First-principles data

Compound  Symmetry  System  Method  Remark  Resistivity at 300 K [μΩ cm]
NbWTiC<sub>3</sub>  Cm  -  r2SCAN  doubtful  232.9
MgZrRuAg  P4mm  in the MgZrRuRh lattice  PBEsol  -  22.3
NiCuIn  F-43m  -  r2SCAN  -  8.6
SrNiSn<sub>3</sub>  I4mm  -  PBEsol  -  20.0
NbPdGe  P6<sub>3</sub>mc  -  PBEsol  doubtful  136.4
BaPd2P2  P4/mmm  -  r2SCAN  -  18.1
BaPt<sub>2</sub>As<sub>2</sub>  I4/mmm  -  PBEsol  -  22.0
HfTiC2  Pmmn  -  r2SCAN  -  15.5
Ti<sub>4</sub>RhCu  P4/mmm  -  r2SCAN  -  23.3
NiAgTe  P4/nmm  -  r2SCAN  -  47.7
Ti<sub>2</sub>NbC<sub>2</sub>Si  P6<sub>3</sub>mc  -  PBEsol  -  17.1
Mo<sub>4</sub>Pt<sub>3</sub>Cu  Cmm2  -  r2SCAN  -  31.5